ZrNb$_{3}$C$_{4}$ [R-3m, no. 166], +2% biaxial strain in the (0001) plane, other dimensions held by optB88-vdW -> density of states within about 0.2 eV of the Fermi level 0.345 states/eV per atom